## K2BaMgP2 (space group P-4m2)
QSGW results
theoretical E_g: 1.50 eV

## At1 Ca1 F1 (space group #129)
rev-vdW-DF2 results
theoretical E_g: 2.96 eV

## Rb2PbGeBr6 (space group R-3), at 3 GPa
hybrid DFT (HSE06) results
theoretical E_g: 1.75 eV

## As1 Rh1 Te1 (space group #198), keeping the RhAsSe lattice
DD-RSH-CAM+SOC results
theoretical E_g: 0.75 eV

## ZrAuCd2 (space group P4/mmm)
DFT-PBEsol results
theoretical E_g: 0.00 eV

## F5 Li1 O1 Rb2 Zr1 (space group #107)
optPBE-vdW results
theoretical E_g: 4.92 eV

## lanthanum tin telluride La2SnTe (space group #166)
v2-sregTM results
theoretical E_g: 0.00 eV

## As1 Cd2 Hg1 I3 (space group #6)
DD-r2SCANH results
theoretical E_g: 2.17 eV

## AuSn intermetallic (space group #191)
HSE03 results
remark: doubtful: it relaxed to a cell whose proportions differ from the given one's by over 8%
theoretical E_g: 0.00 eV
experiment: AuSn (B8_1, P63/mmc): band gap = 0 eV (a metal, no gap)

## ordered PbGe3.5Si0.5 (space group #8)
DFT (r2SCAN) results
theoretical E_g: 0.00 eV

## barium zinc oxide BaZnO2 (space group #152), under uniaxial strain of -1% in the [1-100] direction
hybrid DFT (HSE06) results
theoretical E_g: 3.97 eV

## ordered In0.5Ga0.5As (space group #8)
HISS results
theoretical E_g: 1.20 eV
experiment: In0.5Ga0.5As (alloy): band gap = 0.8 eV (polycrystal, 100 K, direct, n = 5e16 to 2.5e18 cm-3, photoconductivity)